Computed values

formula  symmetry  theory  remark  polycrystalline shear wave velocity [km s⁻¹]  Debye temperature from elastic constants [K]
Lu2SiGeO7  Cm  GGA-PBEsol  -  2.952  418.2
Mg5ZrTa3  Imm2  r²SCAN  -  2.735  329.1
WMoGe₂Si₂  Amm2, #38  PET-OMAD-S (machine-learned potential)  -  3.961  538.8
Y₄InGa₃Al₈ intermetallic  I4/mmm, #139  MACE-MPA-0 (machine-learned potential)  -  3.221  391.0
gadolinium tantalum niobium oxide Gd₂TaNbO₈  P2, #3  SevenNet-l3i5 (machine-learned potential)  -  2.816  398.9
Ni₂Pd₂Au₃In₂ intermetallic  Cm, #8  MACE-MPA-0 (machine-learned potential)  -  1.566  207.5
Fe₁₀GaSn₅ intermetallic  Immm, #71  SevenNet-l3i5 (machine-learned potential)  doubtful: it relaxed to a cell whose proportions differ from the given one's by over 8%  1.897  260.6
cobalt rhodium antimonide CoRh₃Sb₈  P1, #1  PET-OMat-S (machine-learned potential)  -  2.503  296.1
La₄AsPSe₂  C2, #5  PET-OMAD-S (machine-learned potential)  -  1.847  204.6
Ti4MnCo5  P4/mmm  r²SCAN  -  3.648  512.5
Sn₂In₆Ag₂AuCu₅  Fmm2, #42  PET-MAD-S 1.6 (machine-learned potential)  -  1.443  181.7
ZnAl3  C2/m  r²SCAN  -  3.119  416.0
AcLaBa₂O₄I₂  Amm2, #38  GGA-PBEsol  -  1.741  196.0
Ru₈SiGe₃  Pm, #6  PET-OMat-S (machine-learned potential)  -  2.946  409.5
hafnium zirconium aluminum arsenide HfZr₅AlAs₂  Amm2, #38  r²SCAN  -  3.025  367.9
zirconium titanium nickel germanide ZrTi₃Ni₄Ge₄  P4̄3m, #215  r²SCAN  -  3.655  486.8